rhombohedral KBa2O6Br [No. 148] / r²SCAN (remark: doubtful) / hole mass (harmonic mean over directions) 3.194 m_e